{"compound": "NaYS₂ (sodium yttrium sulfide)", "space_group": "R3̄m, #166", "method": "r2SCAN+rVV10", "electrons' least distance to the next band, among the states near their edge [eV]": 2.69, "electron mass in the lightest direction [mₑ]": 0.50, "electron mass in the heaviest direction [mₑ]": 0.70, "distance from the electrons' edge to the other spin's [eV]": 0.00, "electrons' distance to the next band at their edge [eV]": 3.16, "holes' least distance to the next band, among the states near their edge [eV]": 0.00}